Computed values

compound  space group  theory  result
SnN2F4  P-1  r2SCAN+rVV10  average atomic basin volume of tin from Bader analysis 9.9 Å3; average atomic basin volume of nitrogen from Bader analysis 17.4 Å3; average atomic basin volume of fluorine from Bader analysis 14.8 Å3
Na3BiSiO4(CO3)  P21/m  r²SCAN  mean atomic volume 13.1 A^3/atom